DFT results

Crystal; Space group; Method; Atomic volume [Å3/atom]
Fe2Sc3Al3O12; No. 230; r2SCAN+U; 10.4